Compound; Space group; System; Theory; Remark; Result
amorphous phase of InGaZnO4 (270 K/ps quench); -; In atom (bonded to 5 O at 2.04 to 2.25 Å), quenched sample no. 1, free of defects; LAK on r²SCAN geometries; "such values missed their lab check, which had only other elements; a learned potential made the glass"; quadrupole coupling constant C_Q of ¹¹⁵In -229 MHz
alpha-quartz O2Si; -; complex of a substitutional germanium impurity at the silicon site and an oxygen vacancy (Ge_Si–V_O), charge +1, spin 1/2, about C1 symmetry, nucleus: O with 2 Si at 1.61 Å, 4.28 Å from the atom with the most spin; PBEsol on HSE06 geometries; this charge is never the stable one; "¹⁷O Fermi contact term -6.39 MHz; oxygen-17 anisotropic hyperfine constant b, defined by A∥ = a + 2b -0.84 MHz; oxygen-17 quadrupole coupling constant (QCC) -5.13 MHz; spin density integrated over the atom's Voronoi cell 0.005 electrons"
amorphous HfO2 with 6.7 OH per nm²; -; "reaction MoCl5 → MoCl4* + Cl* at a full inhibitor layer of bis(dimethylamino)dimethylsilane (bound by SiMe2(NMe2)2 + H* → SiC4H12N* + C2H7N; 1.7 per nm²), 1.19 nm² cell, gas at 10 Pa"; transition-state theory on rev-vdW-DF2//r²SCAN+rVV10; "not checked against measurements; a higher saddle may lie on the way; a surface atom is drawn up, over an unknown barrier; an unconfirmed saddle; one patch of a glass that a learned potential made; with estimated vibrations"; log10 of the reverse rate constant in s⁻¹ at 400 °C -0.1
Al(NMe2)3 adsorbed on hydroxylated anatase TiO2(001), with 4.7 terminal OH per nm²; -; 0.78 intact molecules per nm²; ωB97M-V//r²SCAN+rVV10; "not checked against measurements; the real surface's reconstruction is left out; counts from the monomer, though the vapour can be largely dimers; at best metastable, as a reacted form is lower in r2SCAN+rVV10"; adsorption energy (negative if bound) -2.13 eV
amorphous Al2O3 with 7.2 OH per nm²; -; "reaction [C6H6N]* + Ru(EtCp)2 → EtCp* + [C6H6N]Ru(EtCp) (Ru(EtCp)2 = bis(ethylcyclopentadienyl)ruthenium) at a full inhibitor layer of aniline (bound by aniline + OH* → C6H6N* + H2O; 4.5 per nm²), 1.11 nm² cell"; r²SCAN+rVV10; "not checked against measurements; a surface atom is drawn up, over an unknown barrier; an inhibitor lifts off the surface, over an unknown barrier; from a constrained structure, not a true saddle; one patch of a glass that a learned potential made; the slab has a lower form"; "ΔE‡ relative to the separated reactants 5.47 eV; reaction barrier from the adsorbed state 6.16 eV"
wet-etch step in which aqueous H2O2 breaks the Zr-O bond of the ZrO2 cluster model ZrF3-OZr(OH)3 while keeping its own O-O bond; -; microsolvated by 3 extra waters, 1 mol/L etchant, metal binds the entering ligand first; LC-ωPBE-D3(BJ)/SMD//B3LYP-D4; "this method missed its lab check; the metal has fewer neighbors than in many solids, so may react far more easily than its film; the metal may hold too few waters; ωB97M-V's barriers on metals are below measured ones; forms with a further bridge, which can be much lower, were left out"; "ΔG‡ at 25 °C (maximum rise in G from the reactants or any prior minimum) 44.7 kJ mol⁻¹; per-bond log10 TST rate (rate in s⁻¹) for 1 M etchant at T = 25 °C 5.0"
a free-standing (211) film of 5 cation layers cut from antipolar orthorhombic (Pbca) ZrO2; -; indexed on a 10.1 × 5.3 × 5.1 Å cell, in-plane lattice relaxed, with areas as cut, bare; r²SCAN+rVV10; not checked against measurements; "CN_eff (cation layer 1 from the surface, two-face average) 5.7; CN_eff (cation layer 2 from the surface, two-face average) 6.8; CN_eff (cation layer 3 from the surface, two-face average) 6.8"
clean molybdenum (110) surface; -; "reaction [C6H17N2Si]* + Mo(cht)(CO)3 → [C6H17N2Si]Mo(cht)(CO)2* + CO (Mo(cht)(CO)3 = tricarbonyl(cycloheptatriene)molybdenum) at a full inhibitor layer of bis(dimethylamino)dimethylsilane (bound by SiMe2(NMe2)2 → SiC6H17N2* + ½ H2; 2.0 per nm²), 1.54 nm² of surface per supercell"; r²SCAN+rVV10; an unconfirmed saddle; "d(Mo–N) of the reacting pair at the TS 2.59 Å; d(Mo–C) of the reacting pair at the TS 2.57 Å"
amorphous mixed oxide of indium, gallium and zinc in the atomic proportions 5:1:6; -; "In atom (with a share of the trapped electrons; neighbours O at 2.13, 2.17 and 2.25 Å; nearest metal Zn at 2.64 Å; 1.4 Å from the defect) at an O vacancy (charge 0; the missing O was bonded to 2 In and 2 Zn; nearest metals In at 1.4 Å, Zn at 2.2 Å, Zn at 2.6 Å, Zn at 2.6 Å and In at 2.7 Å)"; LAK ΔSCF on r²SCAN geometries; "not checked against measurements; a learned potential made the glass"; core-electron binding energy shift ΔCEBE of In 3d from the In mean in the defect-free film -0.23 eV
2×1-reconstructed Si(001) with rebonded SB steps and no spectator adsorbates; -; reaction Cl* + H* → HCl(g) (recombinative desorption) at the two atoms of the upper terrace's last dimer (Si-Cl and Si-H), slab model with a 4.73 nm² lateral cell; RPBE//r²SCAN+rVV10; "not checked against measurements; a structure isn't fully relaxed; its electronic state is in doubt; other bonds change too; the steps were kept buckled, though a level form with spins is lower in some methods"; E_des (product) -0.06 eV
W2C; P-31m; Co migration by the interstitial mechanism; PBEsol on r²SCAN geometries; not checked against measurements; "migration barrier in all three dimensions 2.18 eV; solution energy at the highest saddle point, relative to bulk Co 4.59 eV"
clean ruthenium (0001) surface; -; reaction aniline → C6H6N* + H* (by C-H scission), 1.01 nm² of surface per supercell; r²SCAN+rVV10; this method missed its lab check on barriers; "reaction barrier from the adsorbed state 0.93 eV; ΔE‡ relative to the separated reactants -2.55 eV"